{"formula": "surface reaction RuCl₂(CO)₃* + O* ⟶ RuCl₂(CO)₂* + CO₂* on the Ru(0001) slab", "xc": "rev-vdW-DF2", "remark": "this method puts whole depositions too far uphill", "reaction energy (each species adsorbed separately) [eV]": 0.75}
{"formula": "the reaction C6H6* → cyclo[CCHCHCHCHCH]* + H* on Mo(321)", "xc": "rev-vdW-DF2", "remark": "not checked against measurements", "reaction energy (each species adsorbed separately) [eV]": -0.19}